DFT results

With LAK on r2SCAN geometries, we obtain for a Zn atom (bonded to 3 O; to 4 O without the defect; 2.97 Å from the defect) at an O vacancy (charge +2; the missing O was bonded to 1 In, 1 Ga and 2 Zn; nearest metals In at 2.2 Å, Zn at 2.6 Å, Zn at 2.8 Å, Ga at 2.9 Å and Zn at 3.0 Å) in amorphous In-Ga-Zn oxide (In:Ga:Zn = 5:1:6) (remark: such values missed their lab check; a learned potential made the glass; the structure isn't a minimum in HSE06) a quadrupole coupling C_Q of ⁶⁷Zn of 56.8 MHz.
Calculations on wurtzite AlN with Ca on 8.33% of the cation sites and Zr on 8.33% of the cation sites ((0001) film at -1% biaxial strain, one quasi-random Al40Ca4Zr4N48 cell, single domain) with DFT (PBEsol) (remark: the same calculation in r2SCAN+rVV10 missed its lab check) yield a piezoelectric constant d33,f of a clamped film (along its normal) of 5.54 pm/V.
Calculations on the reaction RuCl2(CO)3(g) + 3 N2O(g) → Ru(s) + 3 CO2(g) + Cl2(g) + 3 N2(g) with optB88-vdW//rev-vdW-DF2 (remark: this method missed its lab check, putting depositions too far uphill) yield an electronic reaction energy of -6.56 eV, a reaction free energy with each gas at 1 bar (200 °C) of -8.42 eV, a reaction free energy with each gas at 1 bar (300 °C) of -8.78 eV and a reaction free energy with each gas at 1 bar (400 °C) of -9.13 eV.
Calculations on a wurtzite-phase GaN(0001) film with top and bottom MoSi2(110) electrodes shorted together (8 cation planes thick, tetragonal MoSi2 strained to fit the film, single domain, planes counted from the interface that the polarization points away from) with r2SCAN+rVV10 (remark: not checked against measurements; the electrode is strained by up to 5.8%; an electrode reconstructed; an interface reacted) yield a mean cation Bader charge in cation plane 7 of 1.55 e and a mean cation Bader charge in cation plane 8 of 1.15 e.
With r2SCAN+rVV10, we obtain for polar orthorhombic (Pca21) Hf0.5Zr0.5O2 with Bi on 18.8% of the cation sites and compensating vacancies on 4.69% of the O sites (stress-free, one quasi-random Hf13Zr13Bi6O61 cell, single domain, axis 1 the long one and 3 along the polarization as counted from fluorite) (remark: not checked against measurements; uncertain, as one strain is very soft) a piezoelectric constant d33 of 2.6 pm/V, a piezoelectric constant d31 of 1.0 pm/V, a piezoelectric constant d32 of -7.5 pm/V, a piezoelectric constant d15 of -0.2 pm/V and a piezoelectric constant d24 of 9.9 pm/V.
Calculations on Rh/Rh(111), single adatom at an A-type step with alternating Rh and Mn edge atoms with r2SCAN+rVV10 (remark: this method missed its lab check on metal adatoms; the adatom is metastable, as it's lower once it enters or rearranges the surface; the added element's arrangement is assumed) yield an adsorption energy at the step's foot, from the free atom (negative if bound) of -5.395 eV.
Calculations on P_{N} in beta-silicon nitride (charge +1, spin 1/2, on the N site with 3 Si at a mean 1.73 Å, about C3h symmetry, nucleus: N with 3 Si at 1.71 to 1.74 Å, 2.99 Å from the atom with the most spin, mean of 6 alike) with DD-PBE0 on HSE06 geometries (remark: this charge is never the stable one) yield an isotropic ¹⁴N hyperfine coupling a of 1.49 MHz, an axial ¹⁴N hyperfine coupling b (A∥ = a + 2b) of 0.73 MHz, a quadrupole coupling eQVzz/h of ¹⁴N of -2.17 MHz and a net spin on the atom (in its Voronoi cell) of 0.011 electrons.
With RPBE, we obtain for a single Mo atom adsorbed on W(110) precovered with a (2×1) half monolayer of O in threefold hollows (surface reaction allowed) (remark: the same calculation in r2SCAN+rVV10 missed its lab check; it reacts with the surface, and a lower structure may well be missing) a binding energy against the free atom (positive if bound) of 3.39 eV.
Calculations on BOC(CH3)(CHC(CH3)(O))(a) fragmentation to acac(a) + B(a) on (211)-oriented iridium (acac: acetylacetonate) with r2SCAN+rVV10//rev-vdW-DF2 (remark: the same calculation in rev-vdW-DF2 missed its lab check) yield an activation barrier from the adsorbed reactant of 1.14 eV.
With HSE06 on r2SCAN+rVV10 geometries, we obtain for zb-GaN:Zn,Ti with Zn on 25% and Ti on 25% of cation sites (stress-free, Ga24Zn12Ti12N48 SQS supercell, one configuration) (remark: not checked against measurements) a highest filled level relative to the wurtzite phase's (aligned at the anions) of -0.01 eV and a lowest empty level relative to the wurtzite phase's (aligned at the anions) of -0.18 eV.
Calculations on a neutral Cl atom interacting with a neutral Tc atom in vacuum (for the lowest-energy unrestricted determinant found) with scalar-relativistic r2SCAN yield a net number of unpaired spins (0.6 Å apart) of 0.00, a net number of unpaired spins (0.7 Å apart) of 0.00, a net number of unpaired spins (0.8 Å apart) of 2, a net number of unpaired spins (0.9 Å apart) of 2, a net number of unpaired spins (1 Å apart) of 2 and a net number of unpaired spins (1.1 Å apart) of 2.
Calculations on the reaction Ti(NH2)I* + H* → Ti(NH2)* + HI* on N/Ti-terminated TiN(100) with RPBE//rev-vdW-DF2 (remark: no saddle, and the path may rise further; the top lies below the separated reactants or products) yield an energy of the proposed path's top above the separately adsorbed reactants of 2.42 eV.